HSE06 hybrid DFT gives the (001) surface of Cs2AgCl in Cmcm (4.9 Å film) a calculated direct band gap of 1.268 eV. HSE06 hybrid DFT predicts that a (110) slab of CrK3H6 in Fm-3m (5.9 Å film) has an electron affinity χ of 1.24 eV. GGA-PBEsol predicts that BiNa6K6Sb3 in Cm has a calculated density of 2.783 g cm⁻³, an average nearest-neighbor distance of 3.326 Å, a lattice constant a of 23.27 Å, a cell parameter along the b axis of 5.549 Å, a length of lattice vector c of 9.603 Å and a cell angle beta (conventional cell) of 114.4 deg. HISS gives an atomically thin sheet of AgC4N3 in Ima2 (2 layers) an ionisation energy of 7.02 eV.